First-principles data

Crystal  System  Functional  Remark  Thermochemical threshold energy at 0 K [eV]
the gas-phase dissociative electron attachment e⁻ + IrH2F2 → IrHF2⁻ + H  -  B2GP-PLYP-D3(BJ)//ωB97X-D3(BJ)  not checked against measurements  0.07
gas-phase dissociative electron attachment e⁻ + tBuOH → OtBu⁻ + H  parent molecule: tert-butanol  PBE0-D3(BJ)//ωB97X-D3(BJ)  not checked against measurements  2.63
In⁺ + NCO + 2e⁻ product channel in the electron ionization of gas-phase In(NCO)  -  B2GP-PLYP-D3(BJ)//ωB97X-D3(BJ)  not checked against measurements  10.06
gas-phase RhCl2⁺ production via e⁻ + RhCl2(OH) → RhCl2⁺ + OH + 2e⁻  -  PBE0-D3(BJ)//ωB97X-D3(BJ)  not checked against measurements; a ground state's spin is unsure  12.10
gas-phase dissociative electron attachment e⁻ + EtCOOH → CH3CHC(O)OH⁻ + H  parent molecule: propionic acid  r²SCAN-D4//ωB97X-D3(BJ)  not checked against measurements  2.36
Te⁺ + CF3 + 2e⁻ product channel in the electron ionization of gas-phase Te(CF3)  -  PBE0-D3(BJ)//ωB97X-D3(BJ)  not checked against measurements  11.10
gas-phase DEA channel CH2=CHCN + e⁻ → CH2CCN⁻ + H  parent molecule: acrylonitrile  r²SCAN-D4//ωB97X-D3(BJ)  not checked against measurements  2.40
gas-phase dissociative electron attachment e⁻ + ZnCl(OtBu) → ZnCl⁻ + OtBu  -  PBE0-D3(BJ)//ωB97X-D3(BJ)  not checked against measurements  1.38
gas-phase electron–MoSCl3 collision process yielding the MoSCl2⁺ fragment ion, a neutral Cl atom and 2 free electrons  -  PBE0-D3(BJ)//ωB97X-D3(BJ)  not checked against measurements  12.13
gas-phase dissociative ionization e⁻ + InMe(AsH3) → In(AsH3)⁺ + CH3 + 2 e⁻  -  B2GP-PLYP-D3(BJ)//ωB97X-D3(BJ)  not checked against measurements  7.40
gas-phase dissociative ionization e⁻ + Co(MeCp)(CO) → Co(CO) + MeCp⁺ + 2 e⁻  -  B2GP-PLYP-D3(BJ)//ωB97X-D3(BJ)  not checked against measurements; spin-contaminated; a ground state's spin is unsure  11.87
gas-phase dissociative electron attachment e⁻ + BH(NHMe)2 → B(NHMe)2⁻ + H  -  r²SCAN-D4//ωB97X-D3(BJ)  not checked against measurements  4.35
the gas-phase dissociative electron attachment e⁻ + YMe2(OH) → YMe2⁻ + OH  -  CCSD(T)//ωB97X-D3(BJ)  not checked against measurements  4.40
gas-phase dissociative ionization e⁻ + HfCl3(dmp) → HfCl2(dmp) + Cl⁺ + 2 e⁻  dmp: 3-dimethylaminopropyl  PBE0-D3(BJ)//ωB97X-D3(BJ)  not checked against measurements  18.27
the gas-phase dissociative ionization e⁻ + CoCl2(NCMe) → CoCl2⁺ + MeCN + 2 e⁻  NCMe: acetonitrile  PBE0-D3(BJ)//ωB97X-D3(BJ)  not checked against measurements  11.30
the gas-phase dissociative electron attachment e⁻ + LaCl2(NMe2) → LaCl(NMe2) + Cl⁻  -  B2GP-PLYP-D3(BJ)//ωB97X-D3(BJ)  not checked against measurements  1.85